Simulation summary

We ran LAK on r2SCAN geometries on a Ga atom (bonded to 4 O; 3.45 Å from the defect) at an O vacancy holding one H (charge -1; as H on metal; the missing O was bonded to 2 In, 1 Ga and 1 Zn; nearest metals Zn at 2.0 Å, In at 2.2 Å, In at 2.3 Å, Ga at 2.5 Å and Ga at 3.3 Å) in In-Ga-Zn oxide (amorphous, 4:1:1 metal atomic ratio) (remark: such values missed their lab check; a learned potential made the glass; it may ionize in a larger cell; metals trap two of the electrons, and in HSE06 such forms are almost never as stable as charge +1) and found that its C_Q (e²qQ/h) of ⁷¹Ga is 13.8 MHz.

When CH2CHCCH adsorbed on Si/Ti-terminated C54-TiSi2(131) (axes a < b < c) is calculated with optB88-vdW//rev-vdW-DF2 (remark: the same calculation in rev-vdW-DF2 missed its lab check), the ΔE_ads (negative for stable adsorption) is -3.43 eV and the E_f (vs. CH4(g), H2(g)) is 3.37 eV.